amorphous SiO2 with 4.1 OH per nm², MoOF4 adsorbed on a full inhibitor layer of (dimethylamino)trimethylsilane (bound by SiMe3(NMe2) + H* → SiC3H9* + C2H7N; 2.8 per nm²), less one molecule per cell,, 1.45 nm² cell, gas at 10 Pa; transition-state theory on HSE06-D3(BJ)//r²SCAN+rVV10 (remark: not checked against measurements; one patch of a glass that a learned potential made; the slab has a lower form; with estimated vibrations); common logarithm of the fraction of sites occupied by the intact molecule at equilibrium at 400 °C, disregarding reactions -7.2